Calculated properties

Crystal	Case	Method	Remark	Result
polar o-phase (Pca21) Hf0.5Zr0.5O2 (101) film with 8 layers of metal ions and vacuum on both sides	polar axis c, Hf and Zr in alternate planes, with 5 H2O taken up on each face per 37 Å² cell	r2SCAN+rVV10	not checked against measurements	mean Bader charge of H2O bound to no cations (at the polarization's negative face) 0.00 e; mean bond length of H2O bound to 1 cation (at the polarization's negative face) 2.22 Å; mean Bader charge of H2O bound to 1 cation (at the polarization's negative face) -0.01 e
free-standing ZrO2 slab (parent phase: antipolar orthorhombic Pbca, orientation: (010), cation layers: 6)	indexed on a 10.1 × 5.3 × 5.1 Å cell, with 5 H2O taken up on each face per 51 Å² cell	r2SCAN+rVV10	not checked against measurements	mean Bader charge of H2O bound to no cations (at the surface) -0.01 e